Computed values

According to HSE06 + spin-orbit coupling, the interface of CdTe0.25S0.75 with Ga0.5In0.5As, pseudomorphic on InP(110) has a valence-band offset (first layer minus the second layer) of -0.647 eV, a calculated energy gap of the first layer of 1.38 eV and a calculated energy gap of the second layer of 0.644 eV. According to r²SCAN+rVV10, the In4Se3(010)/PbF2(110) interface has an interfacial work of separation of 0.210 J/m^2, a shortest interatomic distance across the interface of 2.43 angstrom and an interface dipole of 1.26 eV. According to r²SCAN+rVV10 with HSE06 band edges, PrCd(111) on a rhombohedral MoS2(0001) substrate (remark: this method failed a lab check: a barrier's change between two metals on one substrate; 4f levels left out) has a Schottky barrier height for electrons of 0.426 eV and a Schottky barrier height for holes of 0.985 eV. According to DFT (r2SCAN), LiPuAs2 [P21/m] (remark: the magnetic order is undecided) has a net magnetization of 0.00 μ_B/atom. According to r²SCAN+rVV10 with HSE06 band edges, PbSe(100) on top of Sr3GeO(010) has a valence-band offset (film minus the substrate) of -1.31 eV and a conduction-band offset (film minus the substrate) of -1.66 eV. At the DFT (r2SCAN) level, the Y3Ir–amorphous HfO2 interface (remark: a learned potential made the glass; this method failed a lab check: effective work function on HfO₂) shows an effective work function (EWF) of 3.29 eV. At the r²SCAN+rVV10 with HSE06 band edges level, MoB(001) on a Sr3GeO(010) substrate (remark: this method failed a lab check: a barrier's change between two metals on one substrate) shows a Schottky barrier height for electrons of 1.01 eV and a Schottky barrier height for holes of -0.353 eV. At the r²SCAN+rVV10 with HSE06 band edges level, Cu3AsS4(010) on top of XeF2(110) shows a valence-band offset (film minus the substrate) of 2.49 eV and a conduction-band offset (film minus the substrate) of -0.420 eV.